First-principles data

crystal; system; functional; remark; result
Ga in place of one Cu atom in the top plane of the Cu(110) surface; -; rev-vdW-DF2; -; "height of Ga above the clean surface's top atoms 0.17 Å; displacement of Ga from the lattice site 0.17 Å; distance from Ga to the nearest Cu 2.55 Å; Bader charge of Ga 0.21 e; largest displacement of a host atom 0.03 Å"
one Ga atom replacing one Si atom 4.4 Å under the Si-terminated (112) face of MoSi₂ in its tetragonal form; -; rev-vdW-DF2; -; "height of Ga above the clean surface's top atoms -4.33 Å; displacement of Ga from the lattice site 0.04 Å; distance from Ga to the nearest Si 2.62 Å; distance from Ga to the nearest Mo 2.64 Å; Bader charge of Ga 0.11 e; largest displacement of a host atom 0.06 Å"
single gallium atom substituted into the iridium lattice 3.8 Å beneath the (100) face; -; rev-vdW-DF2; the real surface reconstructs, unlike this one; "height of Ga above the clean surface's top atoms -3.78 Å; displacement of Ga from the lattice site 0.01 Å; distance from Ga to the nearest Ir 2.73 Å; Bader charge of Ga 0.79 e; largest displacement of a host atom 0.02 Å"
single gallium atom substituted into the niobium lattice 4.6 Å beneath the (110) face; -; rev-vdW-DF2; -; "height of Ga above the clean surface's top atoms -4.57 Å; displacement of Ga from the lattice site 0.01 Å; distance from Ga to the nearest Nb 2.85 Å; Bader charge of Ga -0.69 e; largest displacement of a host atom 0.06 Å"
single gallium atom substituted into the molybdenum lattice 4.6 Å beneath the (100) face; -; rev-vdW-DF2; run without spin, though it may be magnetic; "height of Ga above the clean surface's top atoms -4.60 Å; displacement of Ga from the lattice site 0.00 Å; distance from Ga to the nearest Mo 2.75 Å; Bader charge of Ga -0.19 e; largest displacement of a host atom 0.07 Å"
Ga in place of one Al atom 5.5 Å below the Al-terminated γ-TiAl(110) surface; indices of the four-atom cell; rev-vdW-DF2; -; "height of Ga above the clean surface's top atoms -5.55 Å; displacement of Ga from the lattice site 0.00 Å; distance from Ga to the nearest Al 2.81 Å; distance from Ga to the nearest Ti 2.82 Å; Bader charge of Ga -1.21 e; largest displacement of a host atom 0.01 Å"
Ga in place of one Ta atom in the top plane of the Ta(110) surface; -; rev-vdW-DF2; -; "height of Ga above the clean surface's top atoms 0.01 Å; displacement of Ga from the lattice site 0.01 Å; distance from Ga to the nearest Ta 2.83 Å; Bader charge of Ga -0.59 e; largest displacement of a host atom 0.08 Å"
one gallium atom incorporated on the cobalt sublattice of CoAl at 4.1 Å below the Al/Co-terminated (110) face; -; rev-vdW-DF2; -; "height of Ga above the clean surface's top atoms -4.06 Å; displacement of Ga from the lattice site 0.08 Å; distance from Ga to the nearest Al 2.54 Å; distance from Ga to the nearest Co 2.76 Å; Bader charge of Ga -1.00 e; largest displacement of a host atom 0.17 Å"
Ga in place of one Ru atom 4.2 Å below the Al/Ru-terminated RuAl(110) surface; -; rev-vdW-DF2; -; "height of Ga above the clean surface's top atoms -4.15 Å; displacement of Ga from the lattice site 0.08 Å; distance from Ga to the nearest Al 2.69 Å; distance from Ga to the nearest Ru 2.83 Å; Bader charge of Ga -0.47 e; largest displacement of a host atom 0.17 Å"
Ga in place of one Si atom in the top plane of the Si-terminated Mo3Si(110) surface; -; rev-vdW-DF2; -; "height of Ga above the clean surface's top atoms 0.16 Å; displacement of Ga from the lattice site 0.17 Å; distance from Ga to the nearest Mo 2.67 Å; Bader charge of Ga -0.22 e; largest displacement of a host atom 0.04 Å"
one gallium atom incorporated on the silicon sublattice of CoSi at 4.4 Å below the Co/Si-terminated (100) face; -; rev-vdW-DF2; -; "height of Ga above the clean surface's top atoms -4.38 Å; displacement of Ga from the lattice site 0.01 Å; distance from Ga to the nearest Co 2.38 Å; distance from Ga to the nearest Si 2.72 Å; Bader charge of Ga 0.37 e; largest displacement of a host atom 0.08 Å"
one gallium atom incorporated on the scandium sublattice of Al₃Sc at 0.2 Å below the Al/Sc-terminated (111) face; -; rev-vdW-DF2; -; "height of Ga above the clean surface's top atoms 0.38 Å; displacement of Ga from the lattice site 0.62 Å; distance from Ga to the nearest Al 2.90 Å; Bader charge of Ga -0.31 e; largest displacement of a host atom 0.12 Å"
Ga in place of one Ir atom 0.8 Å below the Si-terminated IrSi(011) surface; axes b < a < c, Ga relaxes off the site; rev-vdW-DF2; -; "height of Ga above the clean surface's top atoms 0.51 Å; displacement of Ga from the lattice site 1.51 Å; distance from Ga to the nearest Ir 2.56 Å; distance from Ga to the nearest Si 2.71 Å; Bader charge of Ga 0.39 e; largest displacement of a host atom 0.23 Å"
substitutional Ga on the Rh site 0.8 Å below the Si-terminated (011) surface of MnP-type RhSi; axes b < a < c; rev-vdW-DF2; -; "height of Ga above the clean surface's top atoms -0.59 Å; displacement of Ga from the lattice site 0.31 Å; distance from Ga to the nearest Si 2.49 Å; distance from Ga to the nearest Rh 2.71 Å; Bader charge of Ga 0.32 e; largest displacement of a host atom 0.37 Å"
Ga_Si in the topmost plane of tetragonal WSi₂(112) (Si termination); -; rev-vdW-DF2; -; "height of Ga above the clean surface's top atoms 0.13 Å; displacement of Ga from the lattice site 0.15 Å; distance from Ga to the nearest W 2.60 Å; distance from Ga to the nearest Si 2.64 Å; Bader charge of Ga 0.21 e; largest displacement of a host atom 0.10 Å"
substitutional Ga at a top-layer Ni site of the Ni-terminated δ-Ni₂Si(100) surface; axes b < a < c; rev-vdW-DF2; -; "height of Ga above the clean surface's top atoms 0.47 Å; displacement of Ga from the lattice site 0.48 Å; distance from Ga to the nearest Si 2.58 Å; distance from Ga to the nearest Ni 2.63 Å; Bader charge of Ga 0.25 e; largest displacement of a host atom 0.30 Å"